DFT results

We ran the RPA on the rivals' mixture (on r²SCAN's orbitals) on BCa2N3Sr (P4/mmm) and found that its RPA energy with respect to decomposition products is 52 meV atom⁻¹. When Al3CZr5 (P6_3/mcm) is calculated with the RPA on the rivals' mixture (on r²SCAN's orbitals), the RPA energy with respect to decomposition products is 59 meV atom⁻¹. When Al5O6(BO3) (Cmc21) is calculated with the RPA on the rivals' mixture (on r²SCAN's orbitals), the RPA energy with respect to decomposition products is 1 meV atom⁻¹. When Ba4Nb3O10 (I4/mmm) is calculated with the RPA on the rivals' mixture (on r²SCAN's orbitals), the RPA energy with respect to decomposition products is -1 meV atom⁻¹.